BaTa2O6 in P4/mmm by LAK (remark: doubtful: it includes the strain energy of another functional's geometry) -> E_f -3.32 eV atom⁻¹
orthorhombic ordered AlAs0.25Sb0.75 in Pmm2 by PET-OMat-S (machine-learned potential) -> mean atomic volume 28.4 A^3/atom
hexagonal LiCaP in P-6m2 by DFT-PBEsol -> bulk modulus B0 50 GPa
trigonal Sn2Pb9Si in P3m1 by DFT-PBEsol -> density of electronic states g(E) within roughly 0.4 eV on either side of the Fermi level 0.256 states/eV per atom, modulus of rigidity (Hill average) 11.49 GPa, E_VRH 30.91 GPa, C11 50.36 GPa, C12 29.03 GPa, C13 20.94 GPa